{"formula": "the aqueous conversion of [Cu(C5H7O2)(OH)(H2O)2] (square pyramidal, doublet, ligand bound by 2 carbonyl O) to [Cu(C5H7O2)(OH)(H2O)] (square planar, doublet, ligand bound by 2 carbonyl O)", "case": "balanced by liquid water; ligand, in any protonation state: acetylacetonate", "xc": "r2SCAN-D4/SMD//B3LYP-D4 with no outer waters", "remark": "not checked against measurements", "Gibbs energy change under standard-state conditions at 25 °C [kJ/mol]": -4.2}
{"formula": "aqueous conversion of [Y(NH2OH)(H2O)7]³⁺ (square antiprismatic, singlet, ligand bound by 1 O on N, protonated at amine N) to [Y(NH2OH)(H2O)6]³⁺ (capped octahedral, singlet, ligand bound by 1 O on N, protonated at amine N)", "case": "balanced by liquid water; ligand, in any protonation state: hydroxylamine", "xc": "LC-ωPBE-D3(BJ)/SMD//B3LYP-D4 with no outer waters", "remark": "not checked against measurements", "Gibbs energy change under standard-state conditions at 25 °C [kJ/mol]": 0.9}